Computed values

1. amorphous InGaZnO4 of low density (5.53 g/cm³), O atom (bonded to 2 In and 1 Ga; 2.64 Å from the defect) at interstitial H (charge -1; as a hydroxyl; nearest metals Ga at 2.4 Å, In at 2.6 Å, In at 2.7 Å, Ga at 2.7 Å and Ga at 2.9 Å): r2SCAN (remark: such values missed their lab check; a learned potential made the glass; metals trap two of the electrons, and in HSE06 such forms are almost never as stable as charge +1) C_Q(¹⁷O) 3.82 MHz, EFG tensor asymmetry 0.38